Compound; Case; Functional; Remark; Fragmentation energy at 0 K [eV]
the gas-phase dissociation (SiMeCl2)2⁺ → CH3SiCl2SiCl2 + CH3⁺; parent molecule: 1,1,2,2-tetrachloro-1,2-dimethyldisilane; ωB97M-V//ωB97X-D3(BJ); not checked against measurements; 4.53
the gas-phase dissociation InMe2(OAc)⁺ → InMe(OAc) + CH3⁺; -; ωB97M-V//ωB97X-D3(BJ); not checked against measurements; 3.91
gas-phase dissociation WCpH2⁻ → WH2 + Cp⁻; -; ωB97M-V//ωB97X-D3(BJ); not checked against measurements; 3.36
gas-phase fragmentation of the SnH2(OH)2⁻ anion to SnH2(OH)⁻ and neutral OH; -; ωB97M-V//ωB97X-D3(BJ); not checked against measurements; 2.05
the gas-phase dissociation AlCl2(OEt)⁻ → AlCl2 + OEt⁻; -; ωB97M-V//ωB97X-D3(BJ); not checked against measurements; 4.09
the gas-phase dissociation TaHF3⁺ → TaF3⁺ + H; -; ωB97M-V//ωB97X-D3(BJ); not checked against measurements; 3.17
the gas-phase dissociation Ti(C5Me5)(OMe)2⁻ → Ti(C5Me5)(OMe)⁻ + OCH3; -; ωB97M-V//ωB97X-D3(BJ); "not checked against measurements; a ground state's spin is unsure; more diffuse functions might bind the anion more; the ion is at best metastable"; 4.27
gas-phase dissociation BHEt⁻ → BEt + H⁻; -; ωB97M-V//ωB97X-D3(BJ); "not checked against measurements; a ground state's spin is unsure"; 2.54
the gas-phase dissociation LaOBr⁺ → LaBr⁺ + O; -; ωB97M-V//ωB97X-D3(BJ); not checked against measurements; 4.36
the gas-phase dissociation HfBr(NMe2)⁻ → HfBr⁻ + NMe2; -; ωB97M-V//ωB97X-D3(BJ); not checked against measurements; 4.16
SeCl3⁻(g) → SeCl2⁻(g) + Cl(g); -; ωB97M-V//ωB97X-D3(BJ); not checked against measurements; 2.60
gas-phase cleavage of the parent ion POCl3⁺ into the fragment ion PCl3⁺ and atomic O; -; ωB97M-V//ωB97X-D3(BJ); not checked against measurements; 3.96